LiO (P4₂/mnm), at 3 GPa; r²SCAN; static relative permittivity: 6
Sr2OTe (P4/nmm); GW (G₀W₀@HSE06); theoretical minimum direct band gap: 3.497 eV
AgSeO₃ (P2₁/m); HSE; average volume per atom: 13 Å3/atom
LiTlRuH₆ (P312); RPA@r²SCAN; formation energy from the elements: 0.1 eV/atom
Mg₃ScAg₄ (P4/mmm); SOGGA; average volume per atom: 18 Å3/atom
Fe5Al4Si (P4/mmm); GGA-PBEsol; mean density of states in a window of roughly ±0.2 eV centred on E_F: 1.014 states/eV per atom; degree of spin polarisation around E_F: -56.24 %; modulus of rigidity (Hill average): 119.5 GPa; VRH-averaged elastic modulus E: 299.4 GPa; C11: 315.0 GPa; C12: 152.5 GPa
Co₃Ag₂Cu₃ (P3m1); GGA-PBEsol; incompressibility: 167 GPa
ordered Cd₀.₆Zn₀.₄Se₀.₈Te₀.₂ (Cm), at 6 GPa; GGA-PBEsol (remark: without LO-TO splitting); highest optical phonon frequency at Γ: 255 1/cm